Calculated properties

Calculations on a gain peak (mostly the bend of OH bonded to Si) in the infrared difference spectrum (after less before, reacting groups only, field normal to the surface, 20 cm-1 line width) of the step O-H* + Hf(OEt)4 → O-Hf(OEt)3* + EtOH on alpha-cristobalite SiO2 (101) surface carrying 4.9 × 10¹⁴ single silanols/cm² (cell area 1.6 nm²) with r²SCAN+rVV10 (remark: such values missed their lab check in r2SCAN+rVV10; the product may have lower forms) yield a vibrational frequency in the harmonic approximation of 1141 cm^-1.